compound; symmetry; system; theory; surface energy [J/m2]
antiperovskite Mn3RhN; Pm-3m; (111) surface, ending in half a plane of N over Mn3Rh; DFT-r2SCAN; 1.9